r2SCAN + transition-state theory with r2SCAN vibrations run on Al3Li (Pm-3m), stoichiometric crystal (remark: this method missed its lab check on diffusion in compounds; a lower path may exist) finished: Arrhenius activation energy at 300 °C of the net-transport (not tracer) diffusivity of Li = 1.93 eV, log10 of the net-transport (not tracer) diffusivity of Li in cm²/s at 100 °C = -26.1, log10 of the net-transport (not tracer) diffusivity of Li in cm²/s at 300 °C = -17.1, log10 of the net-transport (not tracer) diffusivity of Li in cm²/s at 400 °C = -14.5, prefactor of the net-transport (not tracer) diffusivity of Li = 0.8 cm²/s, activation volume of the net-transport (not tracer) diffusivity of Li = 1.02 atomic volumes